DFT results

hydroxylated (001) surface of monoclinic HfO2, with 7.6 bridging OH per square nanometre, ordered monolayer of the aminosilane C14H16F17NSi (O-H* + R-SiMe2(NMe2) → O-SiMe2R* + HNMe2, R = 1H,1H,2H,2H-perfluorodecyl), 2.53 molecules per square nanometre, with 2 in the computational cell
functional: rev-vdW-DF2
remark: not checked against measurements
monolayer formation energy per molecule from the uncoated substrate and the vapor (negative values favorable): -1.33 eV
reaction energy per unit area relative to the uncoated surface and gas-phase molecules (negative = favorable): -3.4 eV/nm²

(-111) face of bare monoclinic ZrO2, ordered monolayer of the carboxylic acid C7HF5O2 (R-COOH → RCOO* + H*, R = pentafluorophenyl, H* on a surface anion), 2.25 molecules per square nanometre, with 1 in the computational cell
functional: r2SCAN+rVV10 on rev-vdW-DF2 geometries
remark: not checked against measurements
monolayer formation energy per molecule from the uncoated substrate and the vapor (negative values favorable): -3.00 eV

pristine TiN(100), ordered monolayer of the thiol C11H25NS (R-SH → RS* + ½ H2, R = 11-aminoundecyl), 3.2 molecules per square nanometre, with 2 in the computational cell
functional: optB88-vdW on rev-vdW-DF2 geometries
remark: not checked against measurements
monolayer formation energy per molecule from the uncoated substrate and the vapor (negative values favorable): -2.60 eV

bare (111)-oriented nickel surface, ordered monolayer of the alkyne C8H6 (R-C≡CH → RCC* + ½ H2, R = phenyl), 3.21 molecules per square nanometre, with 1 in the computational cell
functional: r2SCAN+rVV10 on rev-vdW-DF2 geometries
remark: not checked against measurements
monolayer formation energy per molecule from the uncoated substrate and the vapor (negative values favorable): -2.31 eV
substrate workfunction (WF) before SAM deposition: 5.01 eV

bare Cu(100), ordered monolayer of the phosphonic acid C11H23O3P (R-PO(OH)2 → RPO3H* + ½ H2, R = undec-10-enyl), 4.51 molecules per nm², 2 per cell
functional: rev-vdW-DF2
remark: not checked against measurements
monolayer formation energy per molecule from the uncoated substrate and the vapor (negative values favorable): -2.53 eV
reaction energy per unit area relative to the uncoated surface and gas-phase molecules (negative = favorable): -11.4 eV/nm²
substrate workfunction (WF) before SAM deposition: 4.81 eV

bare (0001)-oriented titanium surface, ordered monolayer of the amine C18H39N (R-NH2 → RNH2*, R = octadecyl), 3.85 molecules per square nanometre, with 2 in the computational cell
functional: r2SCAN+rVV10 on rev-vdW-DF2 geometries
remark: not checked against measurements; r2SCAN+rVV10's magnetism here may be an artefact; without spin, though the layer may be magnetic
monolayer formation energy per molecule from the uncoated substrate and the vapor (negative values favorable): -2.78 eV

bare (111)-oriented iridium surface, ordered monolayer of the alcohol C18H38O (R-OH → RO* + ½ H2, R = octadecyl), 3.93 molecules per square nanometre, with 1 in the computational cell
functional: rev-vdW-DF2
remark: not checked against measurements; a thicker slab probably binds a little more strongly
monolayer formation energy per molecule from the uncoated substrate and the vapor (negative values favorable): -1.55 eV
reaction energy per unit area relative to the uncoated surface and gas-phase molecules (negative = favorable): -6.1 eV/nm²

bare (110)-oriented tungsten surface, ordered monolayer of the phosphonic acid C6H7O3P (R-PO(OH)2 → RPO3H* + ½ H2, R = phenyl), 4.04 molecules per square nanometre, with 2 in the computational cell
functional: BEEF-vdW on rev-vdW-DF2 geometries
remark: not checked against measurements; a ring has leant over, and binds through its carbons; a proton has passed between the heads, so the equation gives their average form
monolayer formation energy per molecule from the uncoated substrate and the vapor (negative values favorable): -2.19 eV

pristine RuAl(110), ordered monolayer of the carboxylic acid C13H26O2 (R-COOH → RCOO* + ½ H2, R = dodecyl), 5.32 molecules per square nanometre, with 2 in the computational cell
functional: BEEF-vdW on rev-vdW-DF2 geometries
remark: not checked against measurements; r2SCAN+rVV10's magnetism here may be an artefact
monolayer formation energy per molecule from the uncoated substrate and the vapor (negative values favorable): -1.58 eV
substrate workfunction (WF) before SAM deposition: 4.91 eV

bare (111)-oriented aluminum surface, ordered monolayer of the carboxylic acid C7H5F9O2 (R-COOH → RCOO* + ½ H2, R = 1H,1H,2H,2H-perfluorohexyl), 2.9 molecules per square nanometre, with 1 in the computational cell
functional: optB88-vdW on rev-vdW-DF2 geometries
remark: not checked against measurements; a thicker slab binds a little more weakly
monolayer formation energy per molecule from the uncoated substrate and the vapor (negative values favorable): -2.59 eV

uncoated rutile-phase SnO2(110), ordered monolayer of the carboxylic acid C7HF5O2 (R-COOH → RCOO* + H*, R = pentafluorophenyl, H* on a surface anion), 1.86 molecules per square nanometre, with 2 in the computational cell
functional: r2SCAN+rVV10 on rev-vdW-DF2 geometries
remark: not checked against measurements; sensitive to the slab's thickness
monolayer formation energy per molecule from the uncoated substrate and the vapor (negative values favorable): -3.31 eV

bare (110)-oriented tantalum surface, ordered monolayer of the alcohol C8H18O (R-OH → RO* + ½ H2, R = octyl), 5.21 molecules per square nanometre, with 2 in the computational cell
functional: optB88-vdW on rev-vdW-DF2 geometries
remark: not checked against measurements
monolayer formation energy per molecule from the uncoated substrate and the vapor (negative values favorable): -2.97 eV

pristine NiAl(110), ordered monolayer of the phosphonic acid C8H19O3P (R-PO(OH)2 → RPO3H* + ½ H2, R = octyl), 4.33 molecules per square nanometre, with 1 in the computational cell
functional: rev-vdW-DF2
remark: not checked against measurements
monolayer formation energy per molecule from the uncoated substrate and the vapor (negative values favorable): -2.94 eV
reaction energy per unit area relative to the uncoated surface and gas-phase molecules (negative = favorable): -12.7 eV/nm²
substrate workfunction (WF) before SAM deposition: 4.95 eV

bare α-Al2O3(1-102), ordered monolayer of the alcohol C12H26O (R-OH → RO* + H*, R = dodecyl, H* on a surface anion), 4.11 molecules per nm², 1 per cell
functional: BEEF-vdW on rev-vdW-DF2 geometries
remark: not checked against measurements
monolayer formation energy per molecule from the uncoated substrate and the vapor (negative values favorable): -2.20 eV

bare tetragonal SrTiO3(001), TiO2-ended, ordered monolayer of the amine C6H7N (R-NH2 → RNH2*, R = phenyl), 4.95 molecules per square nanometre, with 3 in the computational cell
functional: r2SCAN+rVV10 on rev-vdW-DF2 geometries
remark: not checked against measurements; not every molecule is bonded to the surface
monolayer formation energy per molecule from the uncoated substrate and the vapor (negative values favorable): -1.27 eV

uncoated rutile-phase TiO2(110), ordered monolayer of the thiol C11H25NS (R-SH → RS* + H*, R = 11-aminoundecyl, H* on a surface anion), 3.49 molecules per square nanometre, with 2 in the computational cell
functional: BEEF-vdW on rev-vdW-DF2 geometries
remark: not checked against measurements; sensitive to the slab's thickness; protons moved, so the layer isn't quite the equation's product
monolayer formation energy per molecule from the uncoated substrate and the vapor (negative values favorable): -1.03 eV

bare MgO(100), ordered monolayer of the alcohol C8H18O (R-OH → RO* + H*, R = octyl, H* on a surface anion), 3.79 molecules per nm², 1 per cell
functional: BEEF-vdW on rev-vdW-DF2 geometries
remark: not checked against measurements; protons moved, so the layer isn't quite the equation's product
monolayer formation energy per molecule from the uncoated substrate and the vapor (negative values favorable): -0.96 eV

theta-TaN(0001) terminated by Ta, ordered monolayer of the thiol C8H18S (R-SH → RS* + ½ H2, R = octyl), 4.48 molecules per square nanometre, with 1 in the computational cell
functional: BEEF-vdW on rev-vdW-DF2 geometries
remark: not checked against measurements; the uncoated surface has a lower, rebuilt form
monolayer formation energy per molecule from the uncoated substrate and the vapor (negative values favorable): -2.93 eV

bare GaN(10-10), ordered monolayer of the thiol C6H6S (R-SH → RS* + H*, R = phenyl, H* on a surface anion), 4.06 molecules per nm², 2 per cell
functional: rev-vdW-DF2
remark: not checked against measurements
monolayer formation energy per molecule from the uncoated substrate and the vapor (negative values favorable): -2.94 eV
reaction energy per unit area relative to the uncoated surface and gas-phase molecules (negative = favorable): -11.9 eV/nm²

bare (111)-oriented rhodium surface, ordered monolayer of the thiol C12H10S (R-SH → RS* + ½ H2, R = biphenyl-4-yl), 3.22 molecules per square nanometre, with 1 in the computational cell
functional: rev-vdW-DF2
remark: not checked against measurements
monolayer formation energy per molecule from the uncoated substrate and the vapor (negative values favorable): -2.61 eV
reaction energy per unit area relative to the uncoated surface and gas-phase molecules (negative = favorable): -8.4 eV/nm²
substrate workfunction (WF) before SAM deposition: 5.46 eV

bare (111)-oriented gold surface, ordered monolayer of the thiol C6H5F9S (R-SH → RS* + ½ H2, R = 1H,1H,2H,2H-perfluorohexyl), 2.29 molecules per square nanometre, with 1 in the computational cell
functional: rev-vdW-DF2
remark: not checked against measurements; without the metal adatoms that real thiolates bind; without the herringbone reconstruction
monolayer formation energy per molecule from the uncoated substrate and the vapor (negative values favorable): -1.07 eV
reaction energy per unit area relative to the uncoated surface and gas-phase molecules (negative = favorable): -2.4 eV/nm²

α-quartz SiO2(10-10) with 7.6 vicinal silanols per nm², ordered monolayer of the silanetriol C10H7F17O3Si (O-H* + R-Si(OH)3 → O-Si(OH)2R* + H2O, R = 1H,1H,2H,2H-perfluorodecyl), 3.82 molecules per square nanometre, with 1 in the computational cell
functional: rev-vdW-DF2
remark: not checked against measurements; the silanes aren't cross-linked
monolayer formation energy per molecule from the uncoated substrate and the vapor (negative values favorable): -1.12 eV
reaction energy per unit area relative to the uncoated surface and gas-phase molecules (negative = favorable): -4.3 eV/nm²

uncoated rutile-phase GeO2(110), ordered monolayer of the amine C10H6F17N (R-NH2 → RNH2*, R = 1H,1H,2H,2H-perfluorodecyl), 3.74 molecules per square nanometre, with 2 in the computational cell
functional: rev-vdW-DF2
remark: not checked against measurements; sensitive to the slab's thickness
monolayer formation energy per molecule from the uncoated substrate and the vapor (negative values favorable): -2.11 eV
reaction energy per unit area relative to the uncoated surface and gas-phase molecules (negative = favorable): -7.9 eV/nm²

bare AlN(10-10), ordered monolayer of the phosphonic acid C11H25O4P (R-PO(OH)2 → RPO3H* + H*, R = 11-hydroxyundecyl, H* on a surface anion), 4.32 molecules per nm², 2 per cell
functional: rev-vdW-DF2
remark: not checked against measurements; protons moved, so the layer isn't quite the equation's product; the molecules pull a cation off the surface, and may etch it
monolayer formation energy per molecule from the uncoated substrate and the vapor (negative values favorable): -6.46 eV
reaction energy per unit area relative to the uncoated surface and gas-phase molecules (negative = favorable): -27.9 eV/nm²

clean hexagonal La2O3(0001) slab, ordered monolayer of the carboxylic acid C13H26O2 (R-COOH → RCOO* + H*, R = dodecyl, H* on a surface anion), 3.74 molecules per square nanometre, with 2 in the computational cell
functional: optB88-vdW on rev-vdW-DF2 geometries
remark: not checked against measurements; includes a rearrangement of the surface
monolayer formation energy per molecule from the uncoated substrate and the vapor (negative values favorable): -3.39 eV

H-terminated Ge(100)-(2×1) (one H per dimer atom), ordered monolayer of the alkene C13H27N (Ge-H* + R-CH=CH2 → Ge-CH2CH2R*, R = 11-aminoundecyl), 3.13 molecules per square nanometre, with 1 in the computational cell
functional: optB88-vdW on rev-vdW-DF2 geometries
remark: not checked against measurements
monolayer formation energy per molecule from the uncoated substrate and the vapor (negative values favorable): -2.79 eV

bare (111)-oriented platinum surface, ordered monolayer of the phosphonic acid C6H2F5O3P (R-PO(OH)2 → RPO3H* + ½ H2, R = pentafluorophenyl), 3.75 molecules per square nanometre, with 2 in the computational cell
functional: rev-vdW-DF2
remark: not checked against measurements; includes a rearrangement of the surface
monolayer formation energy per molecule from the uncoated substrate and the vapor (negative values favorable): -1.19 eV
reaction energy per unit area relative to the uncoated surface and gas-phase molecules (negative = favorable): -4.5 eV/nm²

pristine ZrN(100), ordered monolayer of the carboxylic acid C9H18O2 (R-COOH → RCOO* + ½ H2, R = octyl), 3.18 molecules per square nanometre, with 1 in the computational cell
functional: r2SCAN+rVV10 on rev-vdW-DF2 geometries
remark: not checked against measurements
monolayer formation energy per molecule from the uncoated substrate and the vapor (negative values favorable): -3.72 eV
substrate workfunction (WF) before SAM deposition: 2.28 eV

uncoated wurtzite-phase ZnO (10-10), ordered monolayer of the carboxylic acid C12H22O2 (R-COOH → RCOO* + H*, R = undec-10-enyl, H* on a surface anion), 4.47 molecules per square nanometre, with 3 in the computational cell
functional: r2SCAN+rVV10 on rev-vdW-DF2 geometries
remark: not checked against measurements
monolayer formation energy per molecule from the uncoated substrate and the vapor (negative values favorable): -2.94 eV

pristine RuO2(110), ordered monolayer of the alcohol C12H26O (R-OH → RO* + H*, R = dodecyl, H* on a surface anion), 5.1 molecules per square nanometre, with 2 in the computational cell
functional: rev-vdW-DF2
remark: not checked against measurements; r2SCAN+rVV10's magnetism here may be an artefact; protons moved, so the layer isn't quite the equation's product; without spin, though the layer may be magnetic
monolayer formation energy per molecule from the uncoated substrate and the vapor (negative values favorable): -2.34 eV
reaction energy per unit area relative to the uncoated surface and gas-phase molecules (negative = favorable): -11.9 eV/nm²

pristine TiC(100), ordered monolayer of the thiol C12H26S (R-SH → RS* + ½ H2, R = dodecyl), 3.57 molecules per square nanometre, with 1 in the computational cell
functional: rev-vdW-DF2
remark: not checked against measurements
monolayer formation energy per molecule from the uncoated substrate and the vapor (negative values favorable): -1.88 eV
reaction energy per unit area relative to the uncoated surface and gas-phase molecules (negative = favorable): -6.7 eV/nm²
substrate workfunction (WF) before SAM deposition: 4.72 eV

bare Ag(111), ordered monolayer of the carboxylic acid C7HF5O2 (R-COOH → RCOO* + ½ H2, R = pentafluorophenyl), 3.47 molecules per nm², 2 per cell
functional: BEEF-vdW on rev-vdW-DF2 geometries
remark: not checked against measurements
monolayer formation energy per molecule from the uncoated substrate and the vapor (negative values favorable): -0.54 eV
substrate workfunction (WF) before SAM deposition: 4.65 eV